* NOTi₄ (P2/m): PBEsol+DMFT maximum dynamically screened moment of a d shell in the paramagnetic state 0.090 Bohr magnetons, largest instantaneous d-shell magnetic moment 1.571 Bohr magnetons, quasiparticle mass enhancement 1/Z 1.188
* MoTe₄V (P6̄m2), -4.5% [11̄00] uniaxial strain, lateral dimensions fixed: PBEsol+DMFT maximum dynamically screened moment of a d shell in the paramagnetic state 0.751 Bohr magnetons, largest instantaneous d-shell magnetic moment 2.007 Bohr magnetons, quasiparticle mass enhancement 1/Z 1.665
* GeNi₂Ru₂Si₃Sr₂ (C2): PBEsol+DMFT maximum dynamically screened moment of a d shell in the paramagnetic state 0.053 Bohr magnetons, largest instantaneous d-shell magnetic moment 1.409 Bohr magnetons, quasiparticle mass enhancement 1/Z 1.104
* HgMn₃Te₄ (P1), under uniaxial strain of -3% in the [010] direction: PBEsol+DMFT maximum dynamically screened moment of a d shell in the paramagnetic state 4.804 Bohr magnetons, largest instantaneous d-shell magnetic moment 4.824 Bohr magnetons
* BCo₂Ga₂La (P4/mmm), +2.25% shear deformation between [100] and [001]: PBEsol+DMFT maximum dynamically screened moment of a d shell in the paramagnetic state 0.380 Bohr magnetons, largest instantaneous d-shell magnetic moment 1.445 Bohr magnetons, quasiparticle mass enhancement 1/Z 1.539
* CrN (P-6m2): PBEsol+DMFT maximum dynamically screened moment of a d shell in the paramagnetic state 0.268 Bohr magnetons, largest instantaneous d-shell magnetic moment 1.900 Bohr magnetons, quasiparticle mass enhancement 1/Z 1.312
* FeMg₃Mn₂Pt₆ (Cmmm): PBEsol+DMFT (remark: not the ground state) maximum dynamically screened moment of a d shell in the paramagnetic state 3.965 Bohr magnetons, largest instantaneous d-shell magnetic moment 4.063 Bohr magnetons
* Fe₅Ga (C2/m): PBEsol+DMFT maximum dynamically screened moment of a d shell in the paramagnetic state 1.973 Bohr magnetons, largest instantaneous d-shell magnetic moment 2.430 Bohr magnetons
* NbVW₂ (F4̄3m): PBEsol+DMFT maximum dynamically screened moment of a d shell in the paramagnetic state 0.194 Bohr magnetons, largest instantaneous d-shell magnetic moment 1.839 Bohr magnetons, quasiparticle mass enhancement 1/Z 1.144
* CoPtSi₄ (P4/mmm), external pressure of 3 GPa: PBEsol+DMFT maximum dynamically screened moment of a d shell in the paramagnetic state 0.000 Bohr magnetons, largest instantaneous d-shell magnetic moment 1.276 Bohr magnetons, quasiparticle mass enhancement 1/Z 1.041
* CrRu₄Ta₃ (Im3̄m), cell parameters taken from V₃CrRu₄: PBEsol+DMFT maximum dynamically screened moment of a d shell in the paramagnetic state 3.181 Bohr magnetons, largest instantaneous d-shell magnetic moment 3.490 Bohr magnetons
* CuFeSe₂ (P4̄m2), cell parameters taken from MnFeSe₂: PBEsol+DMFT maximum dynamically screened moment of a d shell in the paramagnetic state 2.511 Bohr magnetons, largest instantaneous d-shell magnetic moment 2.770 Bohr magnetons
* O₂SeSnV₄ (P6̄m2): PBEsol+DMFT maximum dynamically screened moment of a d shell in the paramagnetic state 0.310 Bohr magnetons, largest instantaneous d-shell magnetic moment 1.834 Bohr magnetons, quasiparticle mass enhancement 1/Z 1.403
* GeTaTi (I4/mmm): PBEsol+DMFT maximum dynamically screened moment of a d shell in the paramagnetic state 0.120 Bohr magnetons, largest instantaneous d-shell magnetic moment 1.626 Bohr magnetons, quasiparticle mass enhancement 1/Z 1.111
* CoSiTi (P4/nmm), external pressure of 10 GPa: PBEsol+DMFT maximum dynamically screened moment of a d shell in the paramagnetic state 0.155 Bohr magnetons, largest instantaneous d-shell magnetic moment 1.625 Bohr magnetons, quasiparticle mass enhancement 1/Z 1.237
* BaGa₂Ni (R3̄m): PBEsol+DMFT maximum dynamically screened moment of a d shell in the paramagnetic state 0.055 Bohr magnetons, largest instantaneous d-shell magnetic moment 0.968 Bohr magnetons, quasiparticle mass enhancement 1/Z 1.085
* NbOsSb (F4̄3m): PBEsol+DMFT maximum dynamically screened moment of a d shell in the paramagnetic state 0.056 Bohr magnetons, largest instantaneous d-shell magnetic moment 1.672 Bohr magnetons
* RuSn₂ (I4/mcm): PBEsol+DMFT maximum dynamically screened moment of a d shell in the paramagnetic state 0.120 Bohr magnetons, largest instantaneous d-shell magnetic moment 1.453 Bohr magnetons, quasiparticle mass enhancement 1/Z 1.136
* CdNi₅ (P4/mmm): PBEsol+DMFT maximum dynamically screened moment of a d shell in the paramagnetic state 0.371 Bohr magnetons, largest instantaneous d-shell magnetic moment 1.039 Bohr magnetons, quasiparticle mass enhancement 1/Z 2.345
* As₂CaMn₂ (P3̄m1), biaxial ε∥ = +3%, (0001) plane: PBEsol+DMFT (remark: not the ground state) maximum dynamically screened moment of a d shell in the paramagnetic state 4.120 Bohr magnetons, largest instantaneous d-shell magnetic moment 4.192 Bohr magnetons
* Ta₂V (P4/nmm): PBEsol+DMFT maximum dynamically screened moment of a d shell in the paramagnetic state 0.458 Bohr magnetons, largest instantaneous d-shell magnetic moment 1.934 Bohr magnetons, quasiparticle mass enhancement 1/Z 1.213
* MoNb₂Rh (Fm3̄m): PBEsol+DMFT maximum dynamically screened moment of a d shell in the paramagnetic state 0.142 Bohr magnetons, largest instantaneous d-shell magnetic moment 1.728 Bohr magnetons, quasiparticle mass enhancement 1/Z 1.131
* Cu₃Ni (Pm3̄m), cell parameters taken from Cu₃Al: PBEsol+DMFT maximum dynamically screened moment of a d shell in the paramagnetic state 0.244 Bohr magnetons, largest instantaneous d-shell magnetic moment 0.977 Bohr magnetons, quasiparticle mass enhancement 1/Z 1.437
* LaPdSn (P-62m), +4.5% uniaxial strain along [11-20], other dimensions held: PBEsol+DMFT maximum dynamically screened moment of a d shell in the paramagnetic state 0.000 Bohr magnetons, largest instantaneous d-shell magnetic moment 0.736 Bohr magnetons, quasiparticle mass enhancement 1/Z 1.006
* AlMnRu (P4/nmm): PBEsol+DMFT maximum dynamically screened moment of a d shell in the paramagnetic state 0.484 Bohr magnetons, largest instantaneous d-shell magnetic moment 2.039 Bohr magnetons, quasiparticle mass enhancement 1/Z 1.402
* B20 NiSi (P2₁3): PBEsol+DMFT maximum dynamically screened moment of a d shell in the paramagnetic state 0.025 Bohr magnetons, largest instantaneous d-shell magnetic moment 0.963 Bohr magnetons, quasiparticle mass enhancement 1/Z 1.116
* FeNbO₆V (P1): PBEsol+DMFT maximum dynamically screened moment of a d shell in the paramagnetic state 3.732 Bohr magnetons, largest instantaneous d-shell magnetic moment 3.778 Bohr magnetons
* NbRhCo4 (F-43m): PBEsol+DMFT maximum dynamically screened moment of a d shell in the paramagnetic state 0.634 Bohr magnetons, largest instantaneous d-shell magnetic moment 1.749 Bohr magnetons, quasiparticle mass enhancement 1/Z 1.879
* ordered W₀.₅Mo₀.₅Pt₂ (P4/mmm), +2.4% [001] uniaxial strain, lateral dimensions fixed: PBEsol+DMFT maximum dynamically screened moment of a d shell in the paramagnetic state 0.118 Bohr magnetons, largest instantaneous d-shell magnetic moment 1.776 Bohr magnetons, quasiparticle mass enhancement 1/Z 1.038
* Mg3VO4 (P2/c), -2.4% biaxial strain in the (100) plane: PBEsol+DMFT maximum dynamically screened moment of a d shell in the paramagnetic state 2.894 Bohr magnetons, largest instantaneous d-shell magnetic moment 2.974 Bohr magnetons
* CuAgCoBr4 (I-4), +3% uniaxial strain along [110]: PBEsol+DMFT maximum dynamically screened moment of a d shell in the paramagnetic state 2.901 Bohr magnetons, largest instantaneous d-shell magnetic moment 2.921 Bohr magnetons
* Pd2Au (C2/c): PBEsol+DMFT maximum dynamically screened moment of a d shell in the paramagnetic state 0.103 Bohr magnetons, largest instantaneous d-shell magnetic moment 0.676 Bohr magnetons, quasiparticle mass enhancement 1/Z 1.171